{"compound": "TmGeO", "space_group": "R-3m", "system": "(10-10) surface", "method": "r2SCAN", "γ_surf [J/m^2]": 1.27}
{"compound": "IrMo6Si(211) slab", "space_group": "Pm-3", "method": "PBEsol", "γ_surf [J/m^2]": 3.10}